## α-cristobalite SiO2(101) with 4.9 F per nm², one impact of a neutral 50 eV Ar atom, incident along the normal, on a line that passes 0.67 Å from F 0.9 Å above the top and 1.21 Å from Si 0.6 Å below the top, slab at 0 K, at the moment of the greatest force on the projectile
r²SCAN+rVV10 on r²SCAN geometries results
remark: not checked against measurements; one trajectory, not a mean
potential energy U, with U = 0 for the slab at rest and the projectile infinitely far away: 15.97 eV

## fluorinated monoclinic HfO2(-111) with a surface F density of 18.3 × 10¹⁴ cm⁻², surface Hf atom (bonded to 3 O and 4 F, and to C of the adsorbate; 2.2 Å below the adsorbate-free surface's top heavy atom) beside intact adsorbed AlMe3, coverage 0.76 per nm²
r²SCAN ΔSCF on r²SCAN+rVV10 geometries results
remark: its lab check passed, but had no case like this; the surface is metastable, as it has a lower form; partly dissociated, with a bond stretched by over 18%; at best metastable, as a reacted form is lower; a bond of the surface opens; less sure for a transition metal in a compound
initial-state contribution to the Hf 4f7/2 core-level shift relative to the substrate peak: 0.49 eV

## sapphire (aluminium oxide), Cd(Al) defect, charge +1, spin 1, about C3 symmetry, nucleus: O with 3 Al at 1.84 to 1.96 Å and 1 Cd at 2.04 Å, 2.8 Å from the atom with the most spin, mean of 3 alike
DD-PBE0 on HSE06 geometries results
Fermi contact hyperfine coupling a_iso of ¹⁷O: -14.6 MHz
anisotropic ¹⁷O hyperfine coupling constant b (A∥ = a + 2b): -20.3 MHz
eQV_zz/h at the ¹⁷O nucleus: -5.04 MHz
Voronoi spin population of the atom: 0.227 electrons